First-principles data

[r²SCAN] Mg at the coincidence interface of Cu(111) with N-terminated WC-type TaN(0001), most stable site, one solute atom per 0.66 nm², matched at 4:3 surface cells, rotated by 30°, TaN strained by -0.6% and -0.6% (remark: an idealized interface, with no sites tried inside the TaN): closest Mg-N separation at the solute atom = 2.05 Å, closest Mg-Cu separation at the solute atom = 2.53 Å, Mg solute charge from Bader analysis = 1.66 e, volume of the Voronoi polyhedron around the Mg solute = 11.2 Å^3